1. cubic ZnZrF$_{6}$: r2SCAN meta-GGA G-modulus 33 GPa, modulus of elasticity 89 GPa
2. hexagonal NaSrAs (#189): r2SCAN meta-GGA G-modulus 29 GPa, modulus of elasticity 69 GPa
3. tetragonal TiPt$_{5}$Be$_{4}$ (#123): r2SCAN meta-GGA G-modulus 110 GPa, modulus of elasticity 283 GPa
4. tetragonal Mn$_{2}$FeAl$_{3}$ (#123): DFT (PBEsol) G-modulus 105 GPa, modulus of elasticity 258 GPa
5. Li3CuV4O12 (C2): r2SCAN meta-GGA G-modulus 17 GPa, modulus of elasticity 39 GPa
6. ThB2C (R-3m): r2SCAN meta-GGA G-modulus 131 GPa, modulus of elasticity 318 GPa
7. orthorhombic ZrNiSi (#62): r2SCAN meta-GGA G-modulus 108 GPa, modulus of elasticity 267 GPa
8. monoclinic Rb$_{2}$Sr$_{3}$I$_{8}$ (#12): r2SCAN meta-GGA G-modulus 3 GPa, modulus of elasticity 9 GPa
9. Ba4AsBr5 (Immm, No. 71): r2SCAN meta-GGA G-modulus 12 GPa, modulus of elasticity 29 GPa
10. In2TeS4 (I4/m): r²SCAN+rVV10 G-modulus 18 GPa, modulus of elasticity 45 GPa
11. tetragonal Mn$_{15}$Co$_{4}$Ga (#123): r2SCAN meta-GGA G-modulus 60 GPa, modulus of elasticity 150 GPa
12. tetragonal CaFe$_{4}$Al$_{8}$ (#139): r2SCAN meta-GGA G-modulus 81 GPa, modulus of elasticity 192 GPa
13. thiospinel CuTi$_{2}$S$_{4}$ (#227): r²SCAN+rVV10 G-modulus 41 GPa, modulus of elasticity 108 GPa
14. orthorhombic Sr$_{2}$AsF (#59): r2SCAN meta-GGA G-modulus 25 GPa, modulus of elasticity 63 GPa
15. Y3RuGe2 (Pnma): r2SCAN meta-GGA G-modulus 40 GPa, modulus of elasticity 103 GPa
16. TiCr2Ni9 (I4/mmm): r2SCAN meta-GGA G-modulus 103 GPa, modulus of elasticity 263 GPa